First-principles data

r2SCAN run on orthorhombic Sc2Zr (space group Cmcm, no. 63) finished: ρλ figure of merit along the worst transport axis = 29.4 ×10⁻¹⁶ Ω m², degree of spin polarization of the current = -36 %
r2SCAN run on tetragonal BaAu3As (space group I4mm, no. 107) finished: ρλ figure of merit along the worst transport axis = 30.9 ×10⁻¹⁶ Ω m²
r2SCAN run on orthorhombic Mg2Rh (space group Cmcm, no. 63) finished: ρλ figure of merit along the worst transport axis = 23.8 ×10⁻¹⁶ Ω m²
r2SCAN run on monoclinic Ti3NbMn (space group C2/m, no. 12) finished: ρλ figure of merit along the worst transport axis = 32.2 ×10⁻¹⁶ Ω m²
r2SCAN run on triclinic Ni2Cu3Al3 (space group P-1, no. 2) finished: ρλ figure of merit along the worst transport axis = 13.1 ×10⁻¹⁶ Ω m²
r2SCAN run on orthorhombic Cr2Ru5Ir (space group Amm2, no. 38) finished: ρλ figure of merit along the worst transport axis = 11.8 ×10⁻¹⁶ Ω m², degree of spin polarization of the current = 22 %
r2SCAN run on HfTiNi2 (space group R-3m) finished: ρλ figure of merit along the worst transport axis = 23.3 ×10⁻¹⁶ Ω m²
r2SCAN run on ScZr6Zn (space group Amm2) finished: ρλ figure of merit along the worst transport axis = 24.4 ×10⁻¹⁶ Ω m²
r2SCAN run on orthorhombic CuAu14Ga (space group Amm2, no. 38) finished: ρλ figure of merit along the worst transport axis = 13.2 ×10⁻¹⁶ Ω m²
r2SCAN+rVV10 run on tetragonal Ba2AuBi5 (space group I4mm, no. 107) finished: ρλ figure of merit along the worst transport axis = 34.2 ×10⁻¹⁶ Ω m²
r2SCAN run on tetragonal CaY3Mn4Si4 (space group P4mm, no. 99) finished: ρλ figure of merit along the worst transport axis = 98.2 ×10⁻¹⁶ Ω m²
r2SCAN run on hexagonal Nd2Mn3Cu9P7 (space group P-6, no. 174) finished: ρλ figure of merit along the worst transport axis = 173 ×10⁻¹⁶ Ω m², degree of spin polarization of the current = -5 %